First-principles data

Q: What does rVV10 give for GeS6WZr [P3m1, #156]?
A: The volume is 20.5 Å3/atom.